DFT results

TaCo2Ni [I-4m2] ([100], [001] shear strain component = +3%) was studied in DFT (r2SCAN), where its electronic density of states near the Fermi level (within about 0.2 eV) equals 0.503 states/eV per atom, its avg. Fermi velocity vF equals 3.754 10⁵ m/s, its spin polarization near the Fermi level equals -34.16 %, its highest spin moment of any atom equals 1.415 Bohr magnetons, its energy difference ΔE with respect to the unstrained lattice equals 5.050 meV per atom and its shear stress τ equals 4.435 GPa.

Within DFT (PBEsol), Nb2TaMo6 [C2/m] is found to have an electronic density of states near the Fermi level (within about 0.2 eV) of 0.498 states/eV per atom.

Within DFT (PBEsol), Pt5CuAl4 [P4/mmm] (on the lattice of Ni5CuAl4) is found to have an electronic density of states near the Fermi level (within about 0.2 eV) of 0.341 states/eV per atom, a c11 of 466.9 GPa, a c12 of 495.6 GPa, a c13 of 492.9 GPa, a c33 of 443.4 GPa and a c44 of 206.4 GPa.

Hf2TaWC4 [C2/m] was studied in LAK, where its electronic density of states near the Fermi level (within about 0.2 eV) equals 0.299 states/eV per atom.

Li7Cu [Pmmm] was studied in DFT (r2SCAN), where its electronic density of states near the Fermi level (within about 0.2 eV) equals 0.381 states/eV per atom and its ΔE relative to Cmmm equals 7.37 meV per atom.

CaIr2In2 [I4/mmm] was studied in v2-sregTM, where its electronic density of states near the Fermi level (within about 0.2 eV) equals 0.440 states/eV per atom.

Ni2ZrTi [C2/m] was studied in DFT (PBEsol), where its electronic density of states near the Fermi level (within about 0.2 eV) equals 0.689 states/eV per atom.

Within hybrid DFT (HSE06), Ag4PbBi [F-43m] is found to have an electronic density of states near the Fermi level (within about 0.2 eV) of 0.342 states/eV per atom.